- Fe₆BGe₂ [P6̄2m]: HSE06 calculated band gap 0.00 eV
- B-tantalum pentoxide [C2/c]: optB86b-vdW calculated band gap 3.20 eV; vs measured: Ta2O5 (phase not stated): band gap 3.9 eV